Calculated properties

## amorphous Si3N4, surface groups: 4.3 NH2/nm² + 4.3 NH/nm², reaction N-H* + HfCpCl3 → N-Hf(C5H5)Cl2* + HCl (HfCpCl3 = trichloro(cyclopentadienyl)hafnium) at a full inhibitor layer of acetic acid (bound by AcOH + NH2* → C2H3O2* + NH3; 4.3 per nm²), less one molecule per cell,, 10 Pa gas pressure, 1.16 nm² cell
transition-state theory on ωB97M-V//r2SCAN+rVV10 results
remark: not checked against measurements; its edge-sharing tetrahedra may be unusually reactive; one patch of a glass that a learned potential made; the slab has a lower form; with estimated vibrations
log10 of the net rate per site in s⁻¹, ignoring competing reactions (150 °C): -8.9
log10 of the net rate per site in s⁻¹, ignoring competing reactions (250 °C): -4.8
log10 of the net rate per site in s⁻¹, ignoring competing reactions (350 °C): -3.7

## bare W(110) slab, reaction Hf(NO3)4 → HfN4O12* (with its ring open) at a full inhibitor layer of butanethiol (bound by BuSH → C4H9* + S* + ½ H2; 2.7 per nm²), less one molecule per cell,, 10 Pa gas pressure, 1.48 nm² cell
transition-state theory on r2SCAN+rVV10 results
remark: not checked against measurements; a higher saddle may lie on the way; an upper limit; with estimated vibrations
log10 of the net rate per site in s⁻¹, ignoring competing reactions (150 °C): 4.1
log10 of the net rate per site in s⁻¹, ignoring competing reactions (250 °C): 4.0
log10 of the net rate per site in s⁻¹, ignoring competing reactions (350 °C): 4.0

## clean TiN(100), reaction MoO2Cl2 → MoO2Cl2* (between the inhibitors) at a full inhibitor layer of benzotriazole (bound by benzotriazole → C6H4N3* + ½ H2; 5.0 per nm²), less one molecule per cell,, 10 Pa gas pressure, 1.78 nm² cell
transition-state theory on rev-vdW-DF2//r2SCAN+rVV10 results
remark: not checked against measurements; from a constrained structure, not a true saddle; its electronic state is in doubt; the top may be a constrained point on the way into the layer; with estimated vibrations
log10 of the net rate per site in s⁻¹, ignoring competing reactions (250 °C): -10.7
log10 of the net rate per site in s⁻¹, ignoring competing reactions (400 °C): -8.7
log10 of the net rate per site in s⁻¹, ignoring competing reactions (550 °C): -7.4

## OH-terminated amorphous Al2O3 (7.2 OH nm⁻²), reaction AlMe3 → AlMe2* + Me* (AlMe3 = trimethylaluminium), 10 Pa gas pressure, 1.11 nm² cell
transition-state theory on ωB97M-V//r2SCAN+rVV10 results
remark: r2SCAN+rVV10 missed its lab check on sticking probabilities; includes a surface proton's move; one patch of a glass that a learned potential made; other bonds change too; the product can fall back, so it assumes a further step that takes 1 s; the slab has a lower form; with estimated vibrations
log10 of the net rate per site in s⁻¹, ignoring competing reactions (150 °C): 1.5
log10 of the net rate per site in s⁻¹, ignoring competing reactions (250 °C): 1.0
log10 of the net rate per site in s⁻¹, ignoring competing reactions (350 °C): 0.3
log10 of the net rate per site in s⁻¹, ignoring competing reactions (450 °C): -1.7

## bare Ru(0001) slab, reaction HfCp(NMe2)3 → Hf(C5H5)(NMe2)2* + NMe2* (HfCp(NMe2)3 = (cyclopentadienyl)tris(dimethylamido)hafnium) at a full inhibitor layer of butanethiol (bound by BuSH → C4H9S* + ½ H2; 5.7 per nm²), less one molecule per cell,, 10 Pa gas pressure, 1.57 nm² cell
transition-state theory on optB88-vdW//r2SCAN+rVV10 results
remark: not checked against measurements; from a constrained structure, not a true saddle; the final products' energy is unknown; with estimated vibrations
log10 of the net rate per site in s⁻¹, ignoring competing reactions (150 °C): -56.9
log10 of the net rate per site in s⁻¹, ignoring competing reactions (250 °C): -47.3
log10 of the net rate per site in s⁻¹, ignoring competing reactions (350 °C): -40.8

## OH-terminated amorphous SiO2 (4.1 OH nm⁻²), reaction O-H* + HfCp(NMe2)3 → O-Hf(C5H5)(NMe2)2* + HNMe2 (HfCp(NMe2)3 = (cyclopentadienyl)tris(dimethylamido)hafnium) at a full inhibitor layer of trimethoxy(propyl)silane (bound by Si(nPr)(OMe)3 + H* → SiC5H13O2* + CH4O; 2.8 per nm²), less one molecule per cell,, 10 Pa gas pressure, 1.45 nm² cell
transition-state theory on r2SCAN+rVV10 results
remark: not checked against measurements; from a constrained structure, not a true saddle; one patch of a glass that a learned potential made; the slab has a lower form; the top may be a constrained point on the way into the layer; with estimated vibrations
log10 of the net rate per site in s⁻¹, ignoring competing reactions (150 °C): -8.0
log10 of the net rate per site in s⁻¹, ignoring competing reactions (250 °C): -7.4
log10 of the net rate per site in s⁻¹, ignoring competing reactions (350 °C): -7.0

## bare Cu(111), reaction HfCp(NMe2)3 → C11H22HfN3* + H* (by C-H scission; HfCp(NMe2)3 = (cyclopentadienyl)tris(dimethylamido)hafnium) at a full inhibitor layer of pyridine (bound by pyridine → C5H4N* + ½ H2; 4.7 per nm²), 1.48 nm² cell, gas at 10 Pa
transition-state theory on rev-vdW-DF2//r2SCAN+rVV10 results
remark: not checked against measurements; a product has no bond to the surface, and might desorb; assumes that the H is carried off; the inhibitors move aside, over an unknown barrier; with estimated vibrations
log10 of the net rate per site in s⁻¹, ignoring competing reactions (150 °C): -28.6
log10 of the net rate per site in s⁻¹, ignoring competing reactions (250 °C): -23.6
log10 of the net rate per site in s⁻¹, ignoring competing reactions (350 °C): -20.2

## OH-terminated amorphous HfO2 (6.7 OH nm⁻²), reaction O-H* + HfCl4 → O-HfCl3* + HCl at a full inhibitor layer of butylphosphonic acid (bound by BuPO3H2 + OH* → PC4H10O3* + H2O; 3.3 per nm²), 10 Pa gas pressure, 1.19 nm² cell
transition-state theory on HSE06-D3(BJ)//r2SCAN+rVV10 results
remark: not checked against measurements; one patch of a glass that a learned potential made; the top may be a constrained point on the way into the layer; with estimated vibrations
log10 of the net rate per site in s⁻¹, ignoring competing reactions (150 °C): 2.1
log10 of the net rate per site in s⁻¹, ignoring competing reactions (250 °C): 3.1
log10 of the net rate per site in s⁻¹, ignoring competing reactions (350 °C): 2.5